DFT results

HfO₂ (hafnium dioxide) (space group No. 31), (100) surface, 5.1 Å film by HSE06 -> electron affinity 1.94 eV [experiment: HfO2 (phase not stated): electron affinity 2.7 eV]
Cr1 Ir4 (space group No. 87), (001) surface, 3.8 Å film by LDA+SOC (remark: doubtful: it includes the strain energy of another functional's geometry) -> E_surf 3.52 J/m2
Ge2 Ru3 V2 (space group No. 160), (112̄0) surface, 8.3 Å film by r2SCAN -> average nearest-neighbour interatomic distance 2.444 Å, distance between the top and bottom atomic planes of the slab 6.563 Å, shortest nearest-neighbor distance 2.369 Å
F6 Ni1 Rh1 (space group No. 148) by r2SCAN+rVV10 -> highest spin magnetic moment among all atomic sites 1.808 Bohr magnetons
As1 S3 Sb1 (space group No. 62), Hg on the Sb site, 1 in 8 by HSE06+D3(BJ) (remark: doubtful: it includes the strain energy of another functional's geometry) -> substitution energy E_sub 1.19 eV
Ce1 Pd2 Si2 (space group No. 139), (100) surface, 8.3 Å film by r2SCAN -> net magnetic moment μ 0.19 Bohr magnetons per atom
As4 Nb5 (space group No. 87), Ti on the Nb site (12-fold site), 1 in 15 by r2SCAN -> density of states within about 0.4 eV of the Fermi energy 0.461 states/eV per atom
La1 N3 Nb1 Zr1 (space group No. 11), (010) surface, 9.9 Å film by PET-OMAD-S (machine-learned potential) -> E_surf 1.80 J/m2
C1 Hf1 N1 Ta1 (space group No. 156), (112̄0) surface, 6.2 Å film by r2SCAN -> average nearest-neighbour interatomic distance 2.098 Å, distance between the top and bottom atomic planes of the slab 4.715 Å, shortest nearest-neighbor distance 2.021 Å
ScAuO3 (space group Cmmm) by HSE06 -> calculated largest Eg near the Fermi energy 2.197 eV, calculated energy gap between occupied and unoccupied states 2.197 eV
Ca5Mg (space group P-6m2) by AM05 -> density of states within about 0.2 eV of the Fermi energy 1.144 states/eV per atom
Hf3Te2 (space group I4/mmm), Ti substituting for Hf (10-fold site), 3.7% Ti by r2SCAN+D3(BJ) -> lattice parameter a 3.676 Å, c lattice constant 18.16 Å, avg. dopant–NN distance (10 neighbors) 3.056 Å, relative change in mean atomic volume -0.559 %
Bi2 Br1 Cl1 O2 (space group No. 99), Cd on the Bi site (site 2 of 2), 1 in 8 by LAK -> calculated largest Eg near the Fermi energy 3.193 eV, calculated energy gap between occupied and unoccupied states 0.000 eV
Cd1 S2 Se10 Zn11 (space group No. 146), far pair by HSE06 -> calculated largest Eg near the Fermi energy 2.348 eV, calculated energy gap between occupied and unoccupied states 2.348 eV
Au2 La8 Pt1 (space group No. 12), (110) surface, 15.0 Å film by r2SCAN -> density of states within about 0.2 eV of the Fermi energy 1.170 states/eV per atom
Na2CrF4 (space group P21/c), (010) surface, 18.7 Å film by HSE06 -> electron affinity 1.03 eV
L12 VCo₃, Zn on the vanadium site, 1 in 8 by LDA -> density of states within about 0.4 eV of the Fermi energy 1.192 states/eV per atom
PbHg4Se5 (space group Imm2), (100) surface, 4.4 Å film by HISS -> E_vac − E_VBM 6.25 eV
Ca1 Ru4 Sn6 (space group No. 121), Al on the Sn site (site 1 of 2), 1 in 18 by r2SCAN -> substitution energy E_sub 0.32 eV
Co5 Ge1 Si4 (space group No. 83), (110) surface, 13.6 Å film by PET-OMat-S (machine-learned potential) -> E_surf 0.98 J/m2
Ag4 Al5 (space group No. 2), (100) surface, 12.1 Å film by HSE06 (remark: doubtful: it includes the strain energy of another functional's geometry) -> E_surf 0.96 J/m2
Al1 H5 K2 (space group No. 123), neutral Cu interstitial, 32-atom cell, from the pure elements by GAM (remark: doubtful: it includes the strain energy of another functional's geometry) -> formation energy E_f 2.06 eV
Hf2 Pt1 V1 (space group No. 123), (110) surface, 6.9 Å film by vdW-DF2 (remark: doubtful: it includes the strain energy of another functional's geometry) -> E_surf 1.61 J/m2
Hf1 Pt9 Sn2 (space group No. 123), neutral Pt vacancy (site 3 of 4), 24-atom cell by rVV10 (remark: doubtful: the average over energy may be far from the value at the Fermi level itself, and can even change the other way) -> density of states within about 0.4 eV of the Fermi energy 0.357 states/eV per atom